1. reaction [PbF(H₂O)₃]⁺(aq) ⇌ [PbF(OH)(H₂O)₂](aq) + H⁺(aq): ωB97M-V/SMD//B3LYP-D4 with no outer waters and a literature proton hydration energy (remark: this method missed its lab check; the method's mean absolute error on like measurements is 4.1 log units) −log K$_a$ at 25 °C 7.7, standard reaction Gibbs energy at 25 °C 43.7 kJ/mol